First-principles data

Sc3NbMn4 [Pmmm] was studied in PBEsol, where its V/N equals 15.2 Å3/atom.
CdZn5Se2Te4 [P3m1] was studied in HSE06, where its calculated Eg equals 1.19 eV.
Within r2SCAN+rVV10, LaYScAlO6 [R3] (ε_[11-20] = -1%, uniaxial) is found to have a V/N of 12.3 Å3/atom.
MgIn2HfO6 [R-3] was studied in PBEsol, where its V/N equals 12.4 Å3/atom.